{"formula": "LiSr3AlSb2Se2", "sg": "P21/c, No. 14", "xc": "r2SCAN+rVV10", "compression modulus [GPa]": 43}